C2H4 adsorbed on Si(111), with one Cl on each top Si atom, coverage 0.87 per nm², intact
functional: r2SCAN+rVV10
total Bader charge summed over the adsorbate atoms, net of nuclear charge: 0.00 e
adsorbate-induced shift of the vacuum level: -0.01 eV